HSE run on Si(001)/Si4O5N2 system, Si dangling bond (backed by three Si, a model of the Pb1 centre) with added S near the interface, at a depth of 1.1 Å in the Si from interface 2 (remark: one site in one model; shallow levels aren't counted; a lower structure may be missing; the passivant also bonds to other atoms) finished: stable charge with the Fermi level at the VBM of Si = 1 e, stable charge with the Fermi level at the CBM of Si = -1 e
HSE run on interstitial H near the interface of HfO2/SiO2 on Si(001) (model 2), 0.6 Å into the Si from interface 4, the lower (001) face of Si against SiO2, bonded to 1 O at charge +1, bonded to 1 Hf + 1 Si at charge -1 (remark: one site in one model; shallow levels aren't counted; its depth differs with its charge) finished: stable charge with the Fermi level at the VBM of Si = 1 e, stable charge with the Fermi level at the CBM of Si = -1 e
HISS run on substitutional P on the Si site with added H near the Si2N2O/Si(001) interface, at a depth of 3.5 Å in the Si from interface 1 (remark: one site in one model; shallow levels aren't counted) finished: stable charge with the Fermi level at the VBM of Si = 2 e, stable charge with the Fermi level at the CBM of Si = 1 e
TASK run on interstitial O near the interfaces of Hf0.5Zr0.5O2 over SiO2 on Si(001), 0.6 Å into the Si from interface 1, the upper (001) face of Si against SiO2, bonded to 2 Si at charge 0, bonded to 2 Si at charge -2 (remark: one site in one model; shallow levels aren't counted; its rebonding leaves an atom further out short of a bond; the defect moves or rebonds away from this site; its depth differs with its charge) finished: stable charge with the Fermi level at the VBM of Si = 0.00 e, stable charge with the Fermi level at the CBM of Si = -2 e
TASK run on near-interface N vacancy in Si3N4/Si(111), 3-coordinated site (all Si) in amorphous Si3N4, 2.4 Å away from interface 1 (remark: one site in one model; shallow levels aren't counted; the defect moves or rebonds away from this site) finished: stable charge with the Fermi level at the VBM of Si = 1 e, stable charge with the Fermi level at the CBM of Si = -1 e